Calculated properties

* rhombohedral AgMnSe2 in R3m: r²SCAN+SOC density of electronic states g(E) within roughly 0.2 eV on either side of the Fermi level 0.333 states/eV per atom, highest spin moment of any atom 3.934 Bohr magnetons, max. abs. orbital moment on a single atom 0.019 Bohr magnetons
* Co9AgCu2 in P-1, P-1 order with 50% unlike pairs: PBEsol density of electronic states g(E) within roughly 0.4 eV on either side of the Fermi level 1.180 states/eV per atom, near-EF spin polarization -72.38 %, highest spin moment of any atom 1.713 Bohr magnetons, relative energy vs. C2/m ordering 0.754 meV per atom
* orthorhombic WTi3O8 in Immm, (001) biaxial strain, ε = +2.4%: OFR2 theoretical VBM–CBM gap 0.0 eV
* WMoNi2 in P4/mmm, on the lattice of WMoRu2: r2SCAN B0 148 GPa